DFT results

Crystal & Space group & System & Theory & Remark & Result \\
\hline
Re & P63/mmc & Au on Re's site & r²SCAN & - & Bader charge of Au -0.78 e; magnetic moment of Au 0 μB; relaxation volume 1.3 Å³; shortest Au-Re distance 2.76 Å \\
H-transfer step from adsorbed CH$_{3}$CH$_{2}$CH$_{2}$CH to the Rh(100) surface, CH$_{3}$CH$_{2}$CH$_{2}$CH* → CH$_{3}$CH$_{2}$CH$_{2}$C* + H* & - & - & rev-vdW-DF2 & this method missed its lab check & activation barrier from the adsorbed reactant 0.03 eV \\
Al(N(CH3)2)(acac) adsorbed on Al-terminated Ni2Al3(10-11) & - & acac: acetylacetonate & rev-vdW-DF2 & - & longest Al-O bond length within the adsorbate 1.83 Å; longest C-O bond length within the adsorbate 1.50 Å; Al-N bond length within the adsorbate 1.93 Å; C-N bond length within the adsorbate 1.48 Å \\
beta-Ga2O3 & C2/m & Ge on Ga's site next to N on O's site, in its lowest form at each charge & r²SCAN & the pair may not be bound; not checked against measurements & relaxation volume (charge +2, Fermi level at the valence band top) 1.8 Å³; relaxation volume (charge +2, Fermi level at the conduction band bottom) 16.2 Å³; slope of the formation energy with tensile biaxial strain in the (001) plane (charge +2, Fermi level at the valence band top) -148 meV/%; slope of the formation energy with tensile strain under uniaxial stress along [100] (charge +2, Fermi level at the valence band top) -82 meV/% \\